{"compound": "GaCo5Y12", "space_group": "Immm", "method": "DFT (r2SCAN)", "PDOS(EF) of yttrium 4d orbitals per eV per atom of Y": 0.58, "PDOS(EF) of cobalt 3d orbitals per eV per atom of Co": 0.39, "PDOS(EF) of gallium 4s orbitals per eV per atom of Ga": 0.017, "PDOS(EF) of gallium 4p orbitals per eV per atom of Ga": 0.37}
{"compound": "RhSbSe3", "space_group": "Pnma", "method": "DFT (r2SCAN)", "Bader partial charge averaged over Rh sites [e]": 0.35, "Bader partial charge averaged over Sb sites [e]": 0.94, "Bader partial charge averaged over Se sites [e]": -0.43}
{"compound": "Sn3WP6O24", "space_group": "R3", "method": "DFT (r2SCAN)", "m* of holes parallel to the (001) plane [m0]": 25, "c-axis hole mass mh,c [m0]": 4.2}
{"compound": "Fe8Mo3Nb", "space_group": "P3m1", "method": "DFT (r2SCAN)", "log-log slope of magnetic moment versus volume": 0.91, "B [GPa]": 198}